monoclinic CdSbS2Br (space group #12); GGA-PBEsol; maximum zone-centre vibrational frequency of the computational cell: 308.9 cm⁻¹
TaInS2 (space group P-6m2), +2.4% uniaxial strain along [0001], other dimensions held; TPSS; DOS within ~0.2 eV of E_F: 0.386 states/eV per atom; mean magnitude of the group velocity on the Fermi surface: 5.129 10⁵ m/s; uniaxial stress (+ tensile, − compressive): 2.585 GPa
cubic PdIn (space group #221), under biaxial strain of -2% in the (111) plane; DFT-LDA; DOS within ~0.2 eV of E_F: 0.332 states/eV per atom; mean magnitude of the group velocity on the Fermi surface: 10.46 10⁵ m/s; E_strain: 10.01 meV atom⁻¹; mean in-plane stress (negative in compression): -4.931 GPa
CaCu2GeSi (space group I4mm); DFT-LDA; ΔH_f: -0.45 eV atom⁻¹
Ta3Mo5 (space group Im-3m); PET-OMat-S (machine-learned potential); ΔH_f: -0.15 eV atom⁻¹
orthorhombic TaGeSi (space group #43); HSE; volume per atom: 15.4 A^3/atom
trigonal ordered In0.5Ga0.5As0.75Sb0.25 (space group #156), -0.8% [1-100] uniaxial strain; r²SCAN; mean transverse strain ε_trans: 0.216 %
orthorhombic ScGe (space group #63), under biaxial strain of +1.6% in the (001) plane; GGA-PBEsol; DOS within ~0.2 eV of E_F: 0.497 states/eV per atom; mean magnitude of the group velocity on the Fermi surface: 4.494 10⁵ m/s; E_strain: 5.959 meV atom⁻¹; mean in-plane stress (negative in compression): 3.039 GPa